Task: estimate the r²SCAN on r²SCAN+rVV10 geometries result for intact adsorbed O2 on bare cubic TaN(100), distorted (coverage 0.65 per nm²) (remark: the thin slab distorts; the surface is metastable, as it has a lower form; at best metastable, as a reacted form is lower).
Answer: work function (WF) of the surface with the adsorbed species 3.75 eV

Q: What does RPBE//r²SCAN+rVV10 give for the reaction RuCp2 → C10H9Ru* + H* (by C-H scission; RuCp2 = bis(cyclopentadienyl)ruthenium) on clean Pt(111) (in-plane cell area 1.07 nm²) (remark: r2SCAN+rVV10 missed its lab check on barriers; a higher saddle may lie on the way; crowded by its periodic images; its electronic state is in doubt; the adsorbed molecule has a nearly broken bond)?
A: The reaction barrier from the adsorbed state is 1.14 eV.

Task: estimate the r²SCAN+rVV10 result for the reaction BH2* → BH* + H* (decomposition of an adsorbed fragment; the group's H moves to a surface Si atom that is three or more bonds from its site, and its B atom bonds to a surface Si atom that is two bonds from its site) at the two atoms of one dimer (Si-BH2 and Si-H) on otherwise bare Si(001)-(2×1) (in-plane supercell area 2.36 nm²) (remark: this method missed its lab check on barriers; a bare dimer is flat rather than buckled in some state; a spin crossing wasn't calculated; a structure isn't fully relaxed; its electronic state is in doubt; the surface rearranged as it relaxed).
Answer: barrier height 1.74 eV and reverse barrier height Eb,rev 2.34 eV

Q: What does LAK on r²SCAN geometries give for an In atom (with a share of the trapped electrons; neighbours O at 2.18, 2.23, 2.23, 2.24 and 2.41 Å; nearest metal Zn at 2.85 Å; 4.45 Å from the defect) at interstitial H (charge -1; as a hydroxyl; nearest metals Zn at 2.6 Å, In at 2.6 Å, In at 2.7 Å, Ga at 2.8 Å and Ga at 3.1 Å) in amorphous In-Ga-Zn oxide (In:Ga:Zn = 4:2:3) (remark: such values missed their lab check, which had only other elements; a learned potential made the glass; it may ionize in a larger cell; metals trap two of the electrons, and in HSE06 such forms are almost never as stable as charge +1)?
A: The ¹¹⁵In nuclear quadrupole coupling constant (C_Q) is -145 MHz and the η (EFG) is 0.58.

Task: estimate the harmonic transition-state theory on r²SCAN+rVV10//rev-vdW-DF2 result for the reaction cyclo[CH2CH2CH2CH2CHCH]* → cyclo[CH2CH2CH2CHCHCH]* + H* on Co(0001) (remark: the same calculation in rev-vdW-DF2 missed its lab check on barriers).
Answer: log10 kf(200 °C) in s⁻¹ 9.9, log10 kf(300 °C) in s⁻¹ 10.5, log10 kf(400 °C) in s⁻¹ 10.9, log10 of the reverse rate constant in s⁻¹ at 300 °C, per site at unit coverages 8.3 and log10 of the reactive sticking coefficient at 300 °C 0.0

Q: What does DFT (r2SCAN) give for an O atom (bonded to 1 In and 3 Zn; 2.46 Å from the defect) at an O vacancy holding one H (charge +1; as H on metal; the missing O was bonded to 2 In and 2 Zn; nearest metals In at 2.0 Å, Zn at 2.2 Å, Zn at 2.2 Å, In at 2.6 Å and Zn at 3.2 Å) in amorphous InGaZnO4 (a-InGaZnO4) (remark: not checked against measurements; a learned potential made the glass; without the cell's charged background, about 0.2 eV higher per unit of positive charge; with the core hole its sign may differ)?
A: The initial-state O 1s core-level binding energy shift relative to the O average in the defect-free film is 0.07 eV and the change in the atom's initial-state O 1s binding energy on introducing the defect is 0.26 eV.

Task: estimate the r²SCAN+rVV10 result for a shorted ferroelectric capacitor with P4mm BaTiO3(001) meeting the terminal Rh plane of RhAl(001) at both interfaces (16 cation planes thick, ending in TiO2 below and BaO above, CsCl-type RhAl strained to fit the film, abrupt single-domain model) (remark: not checked against measurements).
Answer: minimum principal strain of the electrode matched to the film (tensile positive) -5.7 % and major principal strain imposed on the electrode to fit the film (positive in tension) -5.7 %

Q: What does r²SCAN-D4//ωB97X-D3(BJ) give for e + HfCl2(NH2) → Cl + HfCl(NH2)+ + 2e (dissociative ionization, gas phase) (remark: not checked against measurements)?
A: The thermochemical threshold Eth(0 K) is 12.19 eV.

Q: What does rev-vdW-DF2 on r²SCAN+rVV10 geometries give for the reaction Si-N + H2 → Si-H + H-N of one molecule with one Si-N bond in non-crystalline Si2N2O (minimum from a search over such bonds) (remark: barely checked against measurements; a learned potential made the glass; probably about 0.2 eV too low, to judge by coupled cluster on molecules)?
A: The transition-state energy relative to the gas-phase molecule and pristine glass is 1.21 eV.

Q: What does scalar-relativistic r²SCAN give for an isolated pair of neutral Cl and Se atoms (lowest electronic state found, head-on collision, by centre-of-mass energy) (remark: not checked against measurements)?
A: The distance of closest approach at 1 eV is 1.674 Å, the distance of closest approach at 3 eV is 1.607 Å, the distance of closest approach at 10 eV is 1.463 Å, the distance of closest approach at 30 eV is 1.271 Å, the distance of closest approach at 100 eV is 1.009 Å and the distance of closest approach at 300 eV is 0.747 Å.

Q: What does ωB97X-D3(BJ) give for gaseous ZrMeCl⁺ (doublet, cation of: chloro(methyl)zirconium)?
A: The zero-point energy EZP is 0.945 eV, the lowest vibrational frequency in the harmonic approximation is 85 cm-1 and the largest harmonic wavenumber is 3117 cm-1.

Task: estimate the PBE0-D3(BJ)/SMD//B3LYP-D4 result for the reaction [In(OH)3–NH2]⁻(aq) + HF2⁻(aq) (In–N cleavage, cluster model of InN in base) (3 extra explicit H2O, [etchant] = 1 M, incoming ligand coordinates to the metal first) (remark: this method missed its lab check; the change with temperature is unreliable; continuum solvation is poor at so high a charge; the metal has fewer neighbors than in many solids, so may react far more easily than its film; the metal may hold too few waters; ωB97M-V's barriers on metals are below measured ones).
Answer: log10(k_Eyring/s⁻¹) per bond at 80 °C with 1 mol/L etchant 8.7